Relaxed structures from a DFT study of Al(C2H5)2Cp adsorbed on Al/Cu-terminated θ-CuAl2(101)

They can include metastable forms and reference structures, such as a clean host or a free molecule. Learned potentials proposed many of the starting structures, and made any amorphous part.

A slab (Al65C9Cu32H15), relaxed in rev-vdW-DF2 with the first 40 atoms held:
121
Lattice="14.366 0 0 -5.9777 13.0633 0 0 0 25" pbc="T T F"
Al 4.841 0.175 6
Al 9.481 1.808 6
Al -0.245 3.441 6
Al 4.395 5.074 6
Al 9.035 6.707 6
Al -0.691 8.339 6
Al 3.949 9.972 6
Al 8.589 11.605 6
Cu 0.677 1.055 6.348
Cu 5.317 2.688 6.348
Cu 9.958 4.321 6.348
Cu 0.232 5.954 6.348
Cu 4.872 7.587 6.348
Cu 9.512 9.22 6.348
Cu -0.214 10.852 6.348
Cu 4.426 12.485 6.348
Al 12.49 0.901 6.696
Al 2.764 2.534 6.696
Al 7.404 4.167 6.696
Al -2.322 5.8 6.696
Al 2.318 7.433 6.696
Al 6.958 9.066 6.696
Al -2.768 10.699 6.696
Al 1.872 12.332 6.696
Al 7.045 1.556 7.896
Al 11.685 3.189 7.896
Al 1.959 4.822 7.896
Al 6.599 6.455 7.896
Al -3.127 8.088 7.896
Al 1.513 9.721 7.896
Al 6.153 11.353 7.896
Al -3.573 12.986 7.896
Cu 4.492 1.402 8.244
Cu 9.132 3.035 8.244
Cu -0.594 4.668 8.244
Cu 4.046 6.301 8.244
Cu 8.686 7.934 8.244
Cu -1.04 9.567 8.244
Cu 3.6 11.2 8.244
Cu 8.24 12.833 8.244
Al 10.029 0.641 8.586
Al 0.302 2.279 8.589
Al 4.955 3.912 8.582
Al 9.573 5.544 8.585
Al -0.155 7.186 8.59
Al 4.504 8.808 8.583
Al 9.144 10.434 8.601
Al -0.575 12.086 8.572
Al 2.75 2.498 9.736
Al -2.344 5.731 9.707
Al 12.466 0.848 9.757
Al 7.383 4.114 9.764
Al 2.299 7.381 9.755
Al 6.931 9.011 9.762
Al -2.789 10.696 9.756
Al 1.854 12.282 9.76
Cu 3.639 0.101 10.139
Cu 8.27 1.724 10.147
Cu -1.457 3.353 10.145
Cu 3.194 4.992 10.145
Cu 7.823 6.629 10.148
Cu 2.745 9.89 10.146
Cu -1.906 8.31 10.221
Cu 7.378 11.527 10.151
Al 5.718 1.525 10.515
Al 10.362 3.138 10.502
Al 0.65 4.752 10.494
Al 5.271 6.427 10.511
Al 9.915 8.066 10.53
Al 0.196 9.706 10.512
Al 4.824 11.318 10.505
Al -4.897 12.96 10.487
Al 9.501 5.455 11.625
Al -0.168 7.086 11.556
Al 9.099 10.398 11.613
Al 9.952 0.57 11.656
Al 0.224 2.215 11.657
Al 4.875 3.843 11.658
Al 4.437 8.749 11.654
Al -0.663 12.009 11.658
Cu -2.731 6.788 11.925
Cu 7.429 0.342 12.033
Cu 12.065 1.956 12.034
Cu 2.347 3.613 12.032
Cu 6.976 5.244 12.036
Cu 1.914 8.504 12.028
Cu 6.549 10.14 12.03
Cu -3.188 11.849 12.078
Al 2.758 1.239 12.283
Al 7.415 2.857 12.344
Al 2.321 6.111 12.348
Al 1.881 11.016 12.348
Al 6.488 12.637 12.345
Al 12.022 4.429 12.356
Al 6.95 7.748 12.353
Al -2.651 9.517 12.399
H 4.91 1.414 14.075
H -2.801 7.514 14.131
H -0.377 8.777 14.164
C -2.631 8.571 14.371
H 0.038 0.139 14.496
C -1.317 9.173 14.548
H 8.373 11.442 14.499
Al -3.562 12.354 14.509
C -5.5 12.306 14.982
H 5.572 0.109 15.058
C 4.905 0.986 15.096
C -3.562 9.358 15.108
H 9.741 9.147 15.215
C -1.471 10.304 15.336
C 3.49 0.627 15.552
H 2.867 1.543 15.571
H -0.676 10.982 15.639
H 5.389 1.736 15.746
C -2.859 10.436 15.679
H -3.247 11.063 16.485
C 8.54 12.328 16.482
H 3.514 0.275 16.601
H 7.456 12.397 16.674
H 0.625 0.12 16.989
H 8.89 11.414 16.989

A slab (Al65C9Cu32H15), relaxed in rev-vdW-DF2 with the first 40 atoms held:
121
Lattice="14.366 0 0 -5.9777 13.0633 0 0 0 25" pbc="T T F"
Al 4.841 0.175 6
Al 9.481 1.808 6
Al -0.245 3.441 6
Al 4.395 5.074 6
Al 9.035 6.707 6
Al -0.691 8.339 6
Al 3.949 9.972 6
Al 8.589 11.605 6
Cu 0.677 1.055 6.348
Cu 5.317 2.688 6.348
Cu 9.958 4.321 6.348
Cu 0.232 5.954 6.348
Cu 4.872 7.587 6.348
Cu 9.512 9.22 6.348
Cu -0.214 10.852 6.348
Cu 4.426 12.485 6.348
Al 12.49 0.901 6.696
Al 2.764 2.534 6.696
Al 7.404 4.167 6.696
Al -2.322 5.8 6.696
Al 2.318 7.433 6.696
Al 6.958 9.066 6.696
Al -2.768 10.699 6.696
Al 1.872 12.332 6.696
Al 7.045 1.556 7.896
Al 11.685 3.189 7.896
Al 1.959 4.822 7.896
Al 6.599 6.455 7.896
Al -3.127 8.088 7.896
Al 1.513 9.721 7.896
Al 6.153 11.353 7.896
Al -3.573 12.986 7.896
Cu 4.492 1.402 8.244
Cu 9.132 3.035 8.244
Cu -0.594 4.668 8.244
Cu 4.046 6.301 8.244
Cu 8.686 7.934 8.244
Cu -1.04 9.567 8.244
Cu 3.6 11.2 8.244
Cu 8.24 12.833 8.244
Al 10.029 0.641 8.586
Al 0.302 2.278 8.589
Al 4.955 3.912 8.582
Al 9.573 5.544 8.585
Al -0.156 7.186 8.591
Al 4.504 8.808 8.583
Al 9.145 10.434 8.601
Al -0.574 12.086 8.572
Al 2.75 2.498 9.736
Al -2.344 5.731 9.706
Al 12.466 0.848 9.757
Al 7.383 4.114 9.763
Al 2.299 7.381 9.755
Al 6.931 9.011 9.762
Al -2.789 10.696 9.756
Al 1.854 12.281 9.76
Cu 3.639 0.1 10.139
Cu 8.271 1.724 10.146
Cu -1.457 3.352 10.145
Cu 3.194 4.992 10.145
Cu 7.822 6.629 10.148
Cu 2.744 9.89 10.146
Cu -1.907 8.31 10.221
Cu 7.378 11.527 10.151
Al 5.719 1.525 10.514
Al 10.362 3.137 10.502
Al 0.649 4.753 10.495
Al 5.271 6.427 10.512
Al 9.914 8.067 10.529
Al 0.196 9.704 10.512
Al 4.825 11.318 10.505
Al -4.896 12.959 10.487
Al 9.501 5.454 11.624
Al -0.169 7.086 11.558
Al 9.098 10.398 11.615
Al 9.953 0.57 11.656
Al 0.225 2.214 11.656
Al 4.875 3.843 11.658
Al 4.436 8.749 11.654
Al -0.662 12.009 11.655
Cu -2.731 6.787 11.925
Cu 7.431 0.342 12.032
Cu 12.066 1.955 12.034
Cu 2.347 3.614 12.032
Cu 6.976 5.244 12.036
Cu 1.914 8.504 12.029
Cu 6.549 10.14 12.031
Cu -3.187 11.848 12.078
Al 2.76 1.239 12.283
Al 7.417 2.857 12.342
Al 2.321 6.111 12.348
Al 1.879 11.015 12.349
Al 6.489 12.637 12.346
Al 12.022 4.428 12.355
Al 6.95 7.747 12.352
Al -2.655 9.515 12.4
H 4.938 1.39 14.07
H -2.842 7.497 14.12
H -0.413 8.752 14.18
C -2.67 8.552 14.367
H 0.059 0.176 14.467
H 8.371 11.48 14.527
Al -3.552 12.357 14.51
C -1.356 9.15 14.555
H 5.601 0.054 15.01
C -5.492 12.353 14.982
C 4.949 0.94 15.081
C -3.605 9.341 15.096
H 9.696 9.134 15.192
C -1.513 10.28 15.347
C 3.538 0.594 15.558
H 2.929 1.519 15.606
H 5.459 1.667 15.736
C -2.903 10.415 15.677
H -0.719 10.954 15.659
H -3.298 11.042 16.48
C 8.549 12.429 16.48
H 3.577 0.223 16.601
H 7.466 12.509 16.671
H 0.638 0.237 16.956
H 8.897 11.533 17.021

A slab (Al65C9Cu32H15), relaxed in rev-vdW-DF2 with the first 40 atoms held:
121
Lattice="14.366 0 0 -5.9777 13.0633 0 0 0 25" pbc="T T F"
Al 4.841 0.175 6
Al 9.481 1.808 6
Al -0.245 3.441 6
Al 4.395 5.074 6
Al 9.035 6.707 6
Al -0.691 8.339 6
Al 3.949 9.972 6
Al 8.589 11.605 6
Cu 0.677 1.055 6.348
Cu 5.317 2.688 6.348
Cu 9.958 4.321 6.348
Cu 0.232 5.954 6.348
Cu 4.872 7.587 6.348
Cu 9.512 9.22 6.348
Cu -0.214 10.852 6.348
Cu 4.426 12.485 6.348
Al 12.49 0.901 6.696
Al 2.764 2.534 6.696
Al 7.404 4.167 6.696
Al -2.322 5.8 6.696
Al 2.318 7.433 6.696
Al 6.958 9.066 6.696
Al -2.768 10.699 6.696
Al 1.872 12.332 6.696
Al 7.045 1.556 7.896
Al 11.685 3.189 7.896
Al 1.959 4.822 7.896
Al 6.599 6.455 7.896
Al -3.127 8.088 7.896
Al 1.513 9.721 7.896
Al 6.153 11.353 7.896
Al -3.573 12.986 7.896
Cu 4.492 1.402 8.244
Cu 9.132 3.035 8.244
Cu -0.594 4.668 8.244
Cu 4.046 6.301 8.244
Cu 8.686 7.934 8.244
Cu -1.04 9.567 8.244
Cu 3.6 11.2 8.244
Cu 8.24 12.833 8.244
Al 10.035 0.635 8.601
Al 0.322 2.287 8.571
Al 4.942 3.908 8.59
Al 9.58 5.544 8.59
Al -0.127 7.18 8.581
Al 4.484 8.81 8.584
Al 9.123 10.452 8.591
Al -0.579 12.074 8.585
Al -2.335 5.767 9.725
Al 6.934 8.996 9.703
Al 12.467 0.896 9.75
Al 2.746 2.484 9.767
Al 7.38 4.11 9.762
Al 2.298 7.375 9.772
Al -2.788 10.649 9.754
Al 1.847 12.277 9.768
Cu 3.639 0.093 10.147
Cu 8.271 1.727 10.148
Cu -1.444 3.362 10.127
Cu 7.822 6.616 10.145
Cu -1.892 8.261 10.143
Cu 2.735 9.893 10.148
Cu 3.181 4.989 10.153
Cu 7.372 11.581 10.226
Al 5.722 1.52 10.51
Al 10.364 3.156 10.488
Al 0.628 4.789 10.517
Al 5.274 6.398 10.504
Al 9.925 8.02 10.491
Al 0.186 9.693 10.512
Al 4.827 11.34 10.531
Al -4.887 12.97 10.511
Al 9.996 0.603 11.627
Al 4.416 8.72 11.619
Al 9.11 10.351 11.552
Al 0.231 2.212 11.653
Al 4.867 3.832 11.661
Al 9.505 5.476 11.657
Al -0.217 7.11 11.659
Al -0.645 12.017 11.655
Cu 6.547 10.053 11.919
Cu 7.448 0.345 12.039
Cu 2.336 3.608 12.045
Cu 6.98 5.22 12.035
Cu -2.747 6.884 12.023
Cu 1.89 8.506 12.038
Cu -3.172 11.77 12.028
Cu 12.079 2.053 12.072
Al 12.059 4.515 12.251
Al -2.77 9.377 12.347
Al 2.773 1.217 12.352
Al 7.4 2.84 12.355
Al 2.303 6.112 12.363
Al 6.936 7.697 12.353
Al 1.869 11.012 12.354
Al 6.668 12.797 12.418
H 6.211 10.796 14.139
H 8.756 11.813 14.094
C 6.499 11.82 14.401
H 9.447 2.268 14.526
Al 11.999 2.671 14.522
C 7.867 12.314 14.48
H -0.034 3.808 14.767
H 9.844 3.957 14.816
H -1.675 5.785 14.894
C 10.11 2.925 15.121
C 5.684 12.706 15.149
C 13.833 0.414 15.245
H 4.611 12.6 15.306
C -0.938 3.772 15.405
H 0.333 1.031 15.478
C 12.486 0.67 15.655
C -1.374 5.197 15.779
H -0.622 3.239 16.322
H -0.568 5.763 16.275
H 12.196 1.346 16.464
H -2.239 5.193 16.462
C 9.83 2.742 16.619
H 9.965 1.695 16.936
H 8.797 3.021 16.888
H 10.499 3.358 17.241

A slab (Al65C9Cu32H15), relaxed in rev-vdW-DF2 with the first 40 atoms held:
121
Lattice="14.366 0 0 -5.9777 13.0633 0 0 0 25" pbc="T T F"
Al 4.841 0.175 6
Al 9.481 1.808 6
Al -0.245 3.441 6
Al 4.395 5.074 6
Al 9.035 6.707 6
Al -0.691 8.339 6
Al 3.949 9.972 6
Al 8.589 11.605 6
Cu 0.677 1.055 6.348
Cu 5.317 2.688 6.348
Cu 9.958 4.321 6.348
Cu 0.232 5.954 6.348
Cu 4.872 7.587 6.348
Cu 9.512 9.22 6.348
Cu -0.214 10.852 6.348
Cu 4.426 12.485 6.348
Al 12.49 0.901 6.696
Al 2.764 2.534 6.696
Al 7.404 4.167 6.696
Al -2.322 5.8 6.696
Al 2.318 7.433 6.696
Al 6.958 9.066 6.696
Al -2.768 10.699 6.696
Al 1.872 12.332 6.696
Al 7.045 1.556 7.896
Al 11.685 3.189 7.896
Al 1.959 4.822 7.896
Al 6.599 6.455 7.896
Al -3.127 8.088 7.896
Al 1.513 9.721 7.896
Al 6.153 11.353 7.896
Al -3.573 12.986 7.896
Cu 4.492 1.402 8.244
Cu 9.132 3.035 8.244
Cu -0.594 4.668 8.244
Cu 4.046 6.301 8.244
Cu 8.686 7.934 8.244
Cu -1.04 9.567 8.244
Cu 3.6 11.2 8.244
Cu 8.24 12.833 8.244
Al 10.015 0.655 8.59
Al 0.315 2.276 8.584
Al 4.95 3.9 8.603
Al 9.601 5.553 8.573
Al -0.144 7.174 8.589
Al 4.494 8.81 8.588
Al 9.154 10.445 8.582
Al -0.601 12.075 8.584
Al 6.944 9.034 9.724
Al 1.848 12.264 9.706
Al 12.471 0.851 9.752
Al 2.74 2.479 9.768
Al 7.381 4.165 9.754
Al -2.34 5.751 9.764
Al 2.293 7.376 9.761
Al -2.788 10.642 9.772
Cu 3.628 0.096 10.149
Cu -1.445 3.36 10.145
Cu 3.185 4.992 10.147
Cu 7.836 6.63 10.129
Cu 2.735 9.884 10.146
Cu 7.389 11.527 10.142
Cu 8.264 1.785 10.225
Cu -1.905 8.255 10.153
Al 5.719 1.545 10.535
Al 10.371 3.176 10.51
Al 0.636 4.786 10.509
Al 5.278 6.423 10.489
Al 9.908 8.055 10.517
Al 0.187 9.669 10.505
Al 4.841 11.287 10.491
Al -4.899 12.957 10.512
Al 10.002 0.554 11.549
Al 4.909 3.874 11.63
Al 4.423 8.742 11.645
Al -0.669 11.99 11.625
Al 0.247 2.219 11.653
Al 9.507 5.476 11.661
Al -0.22 7.1 11.661
Al 9.059 10.374 11.665
Cu 7.44 0.261 11.923
Cu 12.089 1.973 12.024
Cu 2.362 3.609 12.038
Cu -2.751 6.873 12.043
Cu 1.894 8.487 12.034
Cu 6.534 10.153 12.023
Cu -3.197 11.771 12.038
Cu 6.99 5.328 12.08
Al 12.059 4.484 12.347
Al 6.975 7.788 12.254
Al 6.511 12.645 12.346
Al 2.759 1.213 12.354
Al 7.554 3.005 12.413
Al 2.311 6.106 12.351
Al -2.784 9.378 12.362
Al 1.85 10.967 12.355
H 9.774 2.072 14.056
H 7.229 1.068 14.192
C 7.526 2.099 14.415
C 8.902 2.573 14.478
H 4.354 5.662 14.534
Al 6.931 5.936 14.533
H 4.759 8.208 14.638
H 9.28 7.043 14.743
H 7.988 8.198 15.025
C 6.736 2.994 15.188
C 8.92 3.736 15.235
C 5.071 6.115 15.246
C 8.323 7.173 15.283
H 5.668 2.899 15.374
H 9.798 4.345 15.447
C 4.677 7.571 15.536
C 7.583 4.012 15.672
H 3.638 7.665 15.893
H 4.977 5.516 16.171
H 5.33 8.023 16.301
H 7.324 4.689 16.491
C 8.554 7.095 16.801
H 9.011 6.138 17.099
H 9.227 7.891 17.16
H 7.612 7.195 17.364
